DFT results

PET-MAD-S 1.6 (machine-learned potential) predicts that Cu2ClBr (Amm2) has an E_f of -0.32 eV/atom.

SevenNet-l3i5+D3(BJ) (machine-learned potential) gives InY2AlN4 (P-4m2) (+1% uniaxial strain parallel to [100]) a V/N of 14.9 Å³/atom.

RPBE predicts that Ag4Te3 (R-3m) has a DOS within ~0.2 eV of E_F of 0.554 states/eV per atom.

PET-OMat-S (machine-learned potential) predicts that LiRh2As (Fm-3m) (P = 3 GPa) (remark: without LO-TO splitting) has an ω_max(Γ) of 436 cm-1.

PBEsol predicts that SbGa3P4 (R3m) has a mass density of 4.256 g/cm³, a mean nearest-neighbor separation of 2.384 Å, a cell length a of 3.839 Å, a c of 41.71 Å and an average Sb-site bond length (4 nearest neighbors) of 2.736 Å.

PET-OMAD-S (machine-learned potential) predicts that Sn3GeSi3 (Cm) (+2.25% shear deformation between [001] and [010]) has a total energy per atom referenced to zero strain of 1.233 meV/atom and a shearing stress of 0.690 GPa.

PBE gives GeSiCSn (P3m1) a cell length a of 3.750 Å, a c of 6.244 Å, a mass density of 5.055 g/cm³ and a mean nearest-neighbor separation of 2.120 Å.

PBE gives AuCu3-type YTl3 an E_f of -0.23 eV/atom.